Calculations on the transition state of the gas-phase ligand metathesis of SiH(CH3)3 with AlH3 yielding SiH2(CH3)2 and AlH2(CH3) (reaction path with spin multiplicity 1) with ωB97X-D3(BJ) yield a Si-C distance (breaking bond) of 2.35 Å, a Si-C Mayer bond order (breaking bond) of 0.47, a Al-H distance (breaking bond) of 1.65 Å, a Al-H Mayer bond order (breaking bond) of 0.48, a Si-H distance (forming bond) of 1.70 Å and a Si-H Mayer bond order (forming bond) of 0.40.